First-principles data

compound, functional, remark, "electron mean free path in the a direction at 295 K, as the ρλ product over the electron-phonon resistivity [nm]", "c-axis electron mean free path at 295 K, ρλ/ρph [nm]", "electron mean free path along [100], weighted by contribution to the current, at 295 K [nm]", current-weighted electron mean free path along the c axis at 295 K [nm]
rutile-type IrO2, PBEsol + Boltzmann transport, the same calculation in r2SCAN missed its lab check, 15.8, 14.2, 17.9, 14.8